DFT results

Crystal & Symmetry & System & Method & Remark & Result \\
\hline
ordered Hf0.5Zr0.5O2 & P-1, No. 2 & C at the O position (C_{O}), chemically ordered alloy, 2i lattice site, neighbour shell of 1 Hf, 2 Zr and 1 O with mean radius 2.20 Å & r2SCAN with HSE06 band edges & such peaks were too low in GaN & emission maximum assuming radiative hole capture by a center of charge +1 1.30 eV \\
α-AlF3 & R-3c & Fe on Al's site & r2SCAN with HSE06 band edges & such peaks were too low in GaN; this method missed its lab check on levels & emission maximum assuming radiative hole capture by a center of charge -1 5.31 eV \\
zinc-blende CdS & F-43m & interstitial W & r2SCAN with HSE06 band edges & a lower state may be missing; an unsure finite-size correction; such peaks were too low in GaN & emission peak energy for radiative electron capture in charge state +4 0.81 eV \\
tungstenite (WS2) & P6_3/mmc, No. 194 & In at the W position (In_{W}) & r2SCAN+rVV10 with HSE06 band edges & such peaks were too low in GaN; this method missed its lab check on levels & emission peak energy for radiative electron capture in charge state 0 1.07 eV \\
GaAs & - & H at the As position (H_{As}) & r2SCAN with HSE06 band edges & such peaks were too low in GaN & emission peak energy for radiative electron capture in charge state +2 0.39 eV \\
1T-HfS2 & P-3m1 & interstitial P & r2SCAN+rVV10 with HSE06 band edges & a lower state may be missing; such peaks were too low in GaN & emission maximum assuming radiative hole capture by a center of charge -1 0.59 eV \\
diamond (C) & - & substitutional Zr (Zr_{C}) & r2SCAN with HSE06 band edges & such peaks were too low in GaN & emission peak energy for radiative electron capture in charge state +1 4.31 eV \\
GeAsSe & Pnna, No. 52 & interstitial Fe atom (Fe_{i}) & r2SCAN+rVV10 with HSE06 band edges & a lower state may be missing; such peaks were too low in GaN & emission peak energy for radiative electron capture in charge state +2 1.42 eV \\
AlN & - & interstitial Pd atom (Pd_{i}) & r2SCAN with HSE06 band edges & a lower state may be missing; such peaks were too low in GaN & emission peak energy for radiative electron capture in charge state +1 2.89 eV \\
B-Ta2O5 & - & Pb at the Ta position (Pb_{Ta}) & r2SCAN with HSE06 band edges + a polaron self-interaction correction & a charge may not be stable; such peaks were too low in GaN; this method missed its lab check on levels & emission peak energy for radiative electron capture in charge state 0 2.52 eV \\
beta-Si3N4 & - & Ir at the Si position (Ir_{Si}) & r2SCAN with HSE06 band edges & such peaks were too low in GaN & emission maximum assuming radiative hole capture by a center of charge -1 2.22 eV \\
ordered Sc0.125Al0.875N & Cm, No. 8 & Be at the Al position (Be_{Al}), ordered compound, not a random alloy, Wyckoff site 2a, 4 × N at d_avg = 1.91 Å & r2SCAN with HSE06 band edges + a polaron self-interaction correction & such peaks were too low in GaN; this method missed its lab check on levels & emission peak energy for radiative electron capture in charge state 0 2.97 eV \\
ordered GeSe0.75S0.25 & P-1, No. 2 & F at the Se position (F_{Se}), chemically ordered alloy, 2i site, 3 Ge neighbors, mean bond length 2.57 Å & r2SCAN+rVV10 with HSE06 band edges & such peaks were too low in GaN; this method missed its lab check on levels & emission peak energy for radiative electron capture in charge state 0 0.57 eV \\
ZrSiO4 & I41/amd & Al on Zr's site & r2SCAN with HSE06 band edges + a polaron self-interaction correction & a charge may not be stable; such peaks were too low in GaN; this method missed its lab check on levels & emission peak energy for radiative electron capture in charge state 0 4.02 eV \\
rhombohedral YOF & - & P at the F position (P_{F}) & r2SCAN with HSE06 band edges & such peaks were too low in GaN & emission maximum assuming radiative hole capture by a center of charge 0 2.25 eV \\
B-Nb2O5 & C2/c & interstitial Ti & r2SCAN with HSE06 band edges + a polaron self-interaction correction & a lower state may be missing; such peaks were too low in GaN & emission maximum assuming radiative hole capture by a center of charge +3 2.11 eV \\
cubic SrTiO3 & Pm-3m & Cu on Sr's site & r2SCAN with HSE06 band edges & such peaks were too low in GaN; this method missed its lab check on levels & emission peak energy for radiative electron capture in charge state +1 0.93 eV \\
ordered Ga0.125Al0.875N & Cm, No. 8 & Zn at the Ga position (Zn_{Ga}), ordered alloy & r2SCAN with HSE06 band edges + a polaron self-interaction correction & such peaks were too low in GaN; this method missed its lab check on levels & emission peak energy for radiative electron capture in charge state 0 3.45 eV \\
sellaite (MgF2) & - & interstitial Cl atom (Cl_{i}) & r2SCAN with HSE06 band edges & a lower state may be missing; such peaks were too low in GaN & emission peak energy for radiative electron capture in charge state 0 2.95 eV \\
ordered PbZr0.5Ti0.5O3 & R3m, No. 160 & As at the Zr position (As_{Zr}) & r2SCAN with HSE06 band edges & such peaks were too low in GaN; this method missed its lab check on levels & emission peak energy for radiative electron capture in charge state 0 0.96 eV \\
YAG (Y3Al5O12) & Ia-3d, No. 230 & Ti at the Y position (Ti_{Y}) & r2SCAN with HSE06 band edges & such peaks were too low in GaN; this method missed its lab check on levels & emission maximum assuming radiative hole capture by a center of charge 0 2.38 eV \\
monoclinic Ga2O3 & - & Ba at the Ga position (Ba_{Ga}), at the 4i position with 4 O nearest neighbours at 1.85 Å on average & r2SCAN with HSE06 band edges + a polaron self-interaction correction & such peaks were too low in GaN; this method missed its lab check on levels & emission peak energy for radiative electron capture in charge state 0 1.14 eV \\
ferroelectric LiTaO3 & R3c, No. 161 & In at the Ta position (In_{Ta}) & r2SCAN with HSE06 band edges + a polaron self-interaction correction & such peaks were too low in GaN & emission peak energy for radiative electron capture in charge state -1 2.55 eV \\
ordered Ge0.25Si0.75 & P-4m2, No. 115 & Ta at the Ge position (Ta_{Ge}), ordered alloy & r2SCAN with HSE06 band edges & such peaks were too low in GaN; this method missed its lab check on levels & emission maximum assuming radiative hole capture by a center of charge -1 0.61 eV \\